Simulation summary

* Cr3CoSb4 (P63/mmc): PBE heat of formation 0.05 eV/atom
* FeZrSbO6 (P312): r2SCAN+U calculated E_gap 2.58 eV
* AuNa2RbS2 (C2/c): HSE06 calculated direct band gap 3.55 eV, crystallographic density D_x 3.99 g cm⁻³, energy relative to the most stable decomposition products 22 meV per atom
* Mn2NaO4 (C2/m): r2SCAN heat of formation -1.96 eV/atom
* RaLaCoMnO6 (P-1): r2SCAN+U V/N 12.6 Å³/atom
* BaLaF5 (C2/c): r2SCAN+rVV10 shear modulus 22 GPa, Young modulus 59 GPa
* nickel hexacyanoplatinate (Fm-3m): r2SCAN+rVV10 incompressibility 65 GPa
* BaTeO3 (P21/m): r2SCAN+rVV10 crystallographic density D_x 5.67 g cm⁻³, energy relative to the most stable decomposition products -23 meV per atom, cohesive energy of the solid 4.81 eV/atom
* lithium beryllium phosphate (Pc): r2SCAN0 magnetic moment per atom 0.00 μB per atom
* CuF6NaNi (R3): r2SCAN largest local moment 1.42 μ_B, μ_0M_s 0.00 T, magnetic energy difference ΔE = E_other − E_FM (lowest-energy other order) -240.9 meV per magnetic atom
* AuNi2Sn4 (R-3m): r2SCAN heat of formation -0.18 eV/atom
* BaFe2O3S (P-31m): PBE V/N 17.6 Å³/atom